Calculations on adsorbed PF2 on the Mo–Si-terminated t-MoSi2(110) surface (t = tetragonal) with rev-vdW-DF2 (remark: this method missed its lab check; some starts fell apart, so it may be short-lived) yield a formation energy (against HF(g), PH3(g) and H2(g)) of -1.85 eV.
Calculations on AlH(CH3) adsorbed on Al-terminated RuAl(100) precovered with 1.9 tmm per nm² (1.07 nm² cell, tmm: trimethylenemethane) with RPBE//rev-vdW-DF2 (remark: the same calculation in rev-vdW-DF2 missed its lab check on clean surfaces) yield a formation energy (against Al(s) and CH4(g)) of 0.76 eV and a change in adsorption energy from the clean surface (positive if weaker) of 0.22 eV.
Calculations on SiH2Cl adsorbed on Co/Si-terminated CoSi(100) precovered with 4.3 PF3 per nm² (1.17 nm² cell) with rev-vdW-DF2 (remark: this method missed its lab check on clean surfaces) yield a formation energy (against SiH4(g), HCl(g) and H2(g)) of -1.64 eV and a change in adsorption energy from the clean surface (positive if weaker) of 0.64 eV.
Calculations on an interface-adjacent H interstitial at the coherent Al0.5Ga0.5N/GaN(0001) heterointerface (5.3 Å into the GaN from interface 1, the Ga face, (0001), of GaN against Al0.5Ga0.5N, bonded to 1 N at charge +1, bonded to 3 Ga at charge -1, Fermi level at the VBM of GaN, against H2 molecules) with HISS (remark: one site in one model; not checked against measurements) yield a formation energy (charge 0) of 3.14 eV and a formation energy (charge -1) of 5.57 eV.
Calculations on interstitial-type F defect near the boundary of non-crystalline Al2O3 on non-crystalline InGaZn4O7 (3.7 Å into the amorphous Al2O3 from interface 1, bonded to 1 Al at charge +1, bonded to 2 Al at charge -1, Fermi level at the VBM of amorphous InGaZn4O7, against F2 molecules) with DFT-HSE06 (remark: one site in one model; not checked against measurements) yield a formation energy (charge 0) of -0.84 eV and a formation energy (charge -1) of -0.26 eV.
Calculations on CCCCC adsorbate on Al/Cu-terminated η2-CuAl(001) slab (axes b < c < a) with rev-vdW-DF2 (remark: this method missed its lab check) yield a formation energy (against CH4(g) and H2(g)) of 9.35 eV.
With HISS, we obtain for interstitial H near the interface of GeO2 on Ge(001) (7.7 Å into the Ge from interface 2, bonded to 2 Ge at charge +1, bonded to 1 Ge at charge -1, Fermi level at the VBM of Ge, against H2 molecules) (remark: one site in one model; its depth differs with its charge; not checked against measurements) a formation energy (charge -1) of 2.26 eV.
With r2SCAN+rVV10//rev-vdW-DF2, we obtain for SiH3 adsorbed on Ru/Si-terminated CsCl-type RuSi(110) precovered with 8.2 CH3 per nm² (0.97 nm² cell) (remark: the same calculation in rev-vdW-DF2 missed its lab check on clean surfaces; the surface itself rearranges; the layer rearranges into a higher form than its reference, and a lower one may exist) a formation energy (against SiH4(g) and H2(g)) of -0.42 eV and a change in adsorption energy from the clean surface (positive if weaker) of 1.04 eV.